SrAu$_{2}$O$_{4}$ [I4$_{1}$/a] | r2SCAN | highest polar longitudinal frequency: 674 cm-1
YZn$_{3}$N$_{3}$ [P6$_{3}$/mmc], electron carriers | HSE06+SOC | Seebeck coefficient at 600 K (doping 1e+18 per cm³): -376 μV/K | Seebeck coefficient at 600 K (doping 1e+19 per cm³): -190 μV/K | Seebeck coefficient at 600 K (doping 1e+20 per cm³): -62 μV/K